[r²SCAN] fcc Ir Σ11(113)[1-10] STGB (remark: this method missed its lab check): GB energy = 0.604 J/m^2, grain boundary excess volume per unit area = 0.13 angstrom
[RPBE] the Σ27 (552)[1-10] symmetric tilt grain boundary in fcc Rh (remark: the same calculation in r2SCAN missed its lab check): GB energy = 1.216 J/m^2
[RPBE] Σ29 (423)[11-2] symmetric tilt grain boundary in bcc W (remark: the same calculation in r2SCAN missed its lab check): GB energy = 2.406 J/m^2
[RPBE] (41-51) twin grain boundary in WC-structure MoP (remark: not checked against measurements): GB energy = 1.728 J/m^2
[RPBE] Σ57 (871)[-111] symmetric tilt grain boundary in fcc Cu (remark: the same calculation in r2SCAN missed its lab check; a lower structure may exist; may depend on the cell's size): GB energy = 0.545 J/m^2
[r²SCAN] Σ5(310) symmetric tilt grain boundary with tilt axis [001] in fcc gold (remark: this method missed its lab check): GB energy = 0.393 J/m^2, interfacial excess volume per unit area = 0.33 angstrom
[PBEsol] (011) twin boundary in m-ZrO2 (remark: not checked against measurements; may depend on the cell's size): GB energy = 0.574 J/m^2
[RPBE] Σ7 (41-50)[0001] symmetric tilt grain boundary in hcp Zr (remark: the same calculation in r2SCAN missed its lab check; a lower structure may exist; may depend on the cell's size; the boundary is a wide layer): GB energy = 0.518 J/m^2
[RPBE] Σ31 (651)[-111] symmetric tilt grain boundary in rock-salt TiN (remark: not checked against measurements): GB energy = 1.904 J/m^2
[r²SCAN] the Σ3 (111)[1-10] symmetric tilt grain boundary in CsCl-type NiAl (remark: not checked against measurements): GB energy = 0.834 J/m^2, interfacial excess volume per unit area = 0.34 angstrom
[PBEsol] Σ83 (735)[11-2] symmetric tilt grain boundary in rock-salt MgO (remark: not checked against measurements): GB energy = 2.438 J/m^2
[PBEsol] Σ29 (520)[001] symmetric tilt grain boundary in diamond-cubic C (remark: not checked against measurements): GB energy = 3.256 J/m^2
[r²SCAN] Σ11 (332)[1-10] symmetric tilt grain boundary in CsCl-type IrAl (remark: not checked against measurements): GB energy = 1.364 J/m^2, interfacial excess volume per unit area = 0.60 angstrom
[PBEsol] Σ3 asymmetric tilt GB in fcc Al, (7 7 -11) plane of one grain facing (-5 -5 13) of the other, tilt axis [1-10] (remark: the same calculation in r2SCAN missed its lab check): GB energy = 0.429 J/m^2
[r²SCAN] Σ11 (332)[1-10] symmetric tilt grain boundary in rock-salt TiC (remark: not checked against measurements): GB energy = 2.428 J/m^2, grain boundary excess volume per unit area = 0.24 angstrom
[r²SCAN] the asymmetric 52.2° grain boundary (3 -4 0)/(2 -11 10) (Σ75) in bcc Ta (remark: not checked against measurements; may depend on the cell's size): GB energy = 1.29 J/m^2
[PBEsol] the (21-32) twin boundary in hcp Hf (remark: the same calculation in r2SCAN missed its lab check; may depend on the cell's size; the boundary is a wide layer): GB energy = 0.925 J/m^2
[PBEsol] the asymmetric 52.2° grain boundary (5 -11 3)/(-5 -9 7) (Σ31) in CsCl-type RhAl (remark: not checked against measurements; may depend on the cell's size): GB energy = 1.65 J/m^2
[r²SCAN] Σ17 (223)[1-10] symmetric tilt grain boundary in CsCl-type RuAl (remark: not checked against measurements): GB energy = 1.55 J/m^2, interfacial excess volume per unit area = 0.33 angstrom
[PBEsol] Σ31 (51-60) twin boundary in WC-type TaN (remark: not checked against measurements; a lower structure may exist): GB energy = 2.525 J/m^2
[RPBE] Σ21 (4-21)[11-2] symmetric tilt grain boundary in bcc Nb (remark: the same calculation in r2SCAN missed its lab check): GB energy = 1.157 J/m^2
[PBEsol] the asymmetric 91° grain boundary (9 -1 2)/(0 1 -5) in C11b WSi2 (remark: not checked against measurements; a lower structure may exist): GB energy = 2.26 J/m^2
[PBEsol] twin boundary on (331) in the C54 phase of TiSi2, a, b, c in order of increasing length (remark: not checked against measurements): GB energy = 0.970 J/m^2
[r²SCAN] Σ9 (111)/(-1-15)[1-10] asymmetric tilt grain boundary in bcc Mo (remark: this method missed its lab check): GB energy = 2.262 J/m^2, interfacial excess volume per unit area = 0.27 angstrom